Calculated properties

- NiZrSe2 (P2/m): DFT-r2SCAN resistivity times mean free path along worst axis 128 ×10⁻¹⁶ Ω m²